DFT results

[r²SCAN+rVV10] TlAgSn₂Cl₆ (P1, triclinic): mean atoms-in-molecules (AIM) basin volume for Tl = 31.1 Å^3, mean atoms-in-molecules (AIM) basin volume for Ag = 20.7 Å^3, mean atoms-in-molecules (AIM) basin volume for Sn = 25.6 Å^3, mean atoms-in-molecules (AIM) basin volume for Cl = 29.3 Å^3
[r²SCAN+rVV10] Cs₄NdPm₃Se₈ (R-3m, rhombohedral): energy above the convex hull = 1 meV atom⁻¹, crystal density = 5.35 g/cc
[r2SCAN] V2AuGa (P4/mmm): unscreened Drude plasma energy = 4.13 eV, minimum unscreened plasma energy over polarizations = 3.07 eV, lowest-energy plasmon = 14.38 eV, solar absorptance of an opaque sample = 48 %, visible transmittance T_vis at a film thickness of 10 nm = 21 %, hyperbolic spectral bandwidth Δ(ħω) = 0.00 eV
[r2SCAN] Sc8C3OS4 (R-3m): absorptive part of the interband relative permittivity at 3 eV = 6.4, absorptive part of the interband relative permittivity at 5 eV = 7.1